First-principles data

compound & symmetry & method & calculated density [g/cc] & Fermi-level density of states [per eV per atom] \\
\hline
orthorhombic HfTi$_{2}$O & No. 65 & DFT (PBEsol) & 8.51 & 0.50 \\